Computed values

Task: estimate the r2SCAN+rVV10 result for a surface O atom (bonded to Zr, and to Si of the adsorbate; 0.4 Å above the adsorbate-free surface's top heavy atom) beside the adsorbed product of the step O-H* + SiH2Cl2 → O-SiH2Cl* + HCl on hydroxylated monoclinic ZrO2(-111) surface (4.5 bridging OH/nm²) (coverage 0.75 per nm²) (remark: the product may have lower forms).
Answer: r(O-Zr) 2.05 Å and substrate–adsorbate bond distance d(O–Si) 1.63 Å